First-principles data

Calculations on a C atom (bonded to H and 2 O) of intact adsorbed HCOOH on amorphous SiO2 after drying, with 1.4 free OH/nm² and exposed, strained Si centers (surface concentration Γ = 0.69 nm⁻²) with PBEsol ΔSCF on r²SCAN+rVV10 geometries (remark: not checked against measurements; one small patch, and a learned potential made the glass; the surface is metastable, as it has a lower form; at best metastable, as a reacted form is lower; less sure, as electrons probably drifted into a level that the hole pulls down) yield a C 1s core-level binding energy shift ΔEB referenced to C coordinated by H and 2 O in the free HCOOH molecule of 0.55 eV. With DFT-HSE06, we obtain for Cr on Zn's site in wurtzite ZnO (P63mc) (charge +2, spin 1, about C3v symmetry, nucleus: Zn with 4 O at 1.93 to 2.13 Å, 3.27 Å from the atom with the most spin, mean of 3 alike) an eQV_zz/h (⁶⁷Zn) of 27.6 MHz, a η of 0.12, a Voronoi atomic spin population ρ of 0.003 electrons, a net s-electron spin within the atom's projector augmented-wave sphere of 0.001 electrons and a l = 1 component of the spin population in the atom's PAW sphere of 0.002 electrons. With PBE0-D3(BJ)//ωB97X-D3(BJ), we obtain for the removal of one oxygen atom from an isolated V(O)H3 molecule to leave VH3 (remark: not checked against measurements) a bond cleavage energy at 0 K of 5.85 eV. Calculations on the (101) surface of CuAl2 (I4/mcm) (outer planes as cut: Al/Cu/Al/Al at depths of 0.0/0.3/0.7/1.9 Å, axes: 6.0 × 6.0 × 4.9 Å) with rev-vdW-DF2 (remark: not checked against measurements) yield a γ_surf of 1.26 J/m^2. Calculations on polar o-Hf0.5Zr0.5O2 with 3.12% of the cations replaced by Be and 1.56% of the O sites left vacant as compensation ((001) film, -2% biaxial strain, Zr16Hf15BeO63 SQS cell, single domain, axis 1 = long axis, axis 3 ∥ P (fluorite reference)) with r²SCAN+rVV10 (remark: not checked against measurements; functionals disagree widely) yield a d33,f along the film normal of -2.44 pm/V. Calculations on an ordered monolayer of the amine C8H19N (R-NH2 → RNH2*, R = octyl) on bare monoclinic ZrO2(-111) (4.51 molecules per nm², 2 per cell) with rev-vdW-DF2 (remark: this kind of calculation missed its lab check; such tilts were far too large) yield a tail tilt ⟨θ⟩ from the surface normal of 32 °. Calculations on the band of the antisymmetric Mo-F stretch of F bonded to Mo (2 modes per cell) at the reacting site after the step N-MoF5* + N2H4 → N-MoF4(NHNH2)* + HF (earlier: MoF6 binds at N-H and loses F as HF; one surface proton had also moved) on β-Si3N4(0001) with 6.0 NH2 and 6.0 NH per nm² (1.5 nm² cell) with rev-vdW-DF2 (remark: not checked against measurements; the product may have lower forms; less sure, as it couples to atoms that were held) yield an IR intensity per cell with the field normal to the surface of 91 km/mol. With DFT-r2SCAN, we obtain for an In atom (bonded to 5 O; 3.72 Å from the defect) at an O vacancy holding one H (charge -1; as H on metal; the missing O was bonded to 1 Ga and 3 Zn; nearest metals Zn at 1.8 Å, Zn at 1.9 Å, Zn at 2.0 Å, Ga at 3.0 Å and In at 3.3 Å) in a-InGaZnO4 (remark: such values missed their lab check, which had only other elements; a learned potential made the glass; it may ionize in a larger cell; metals trap two of the electrons, and in HSE06 such forms are almost never as stable as charge +1; the sign means little, as η is near 1) a ¹¹⁵In quadrupolar coupling constant C_Q of 314 MHz and a quadrupole asymmetry parameter η of 0.90.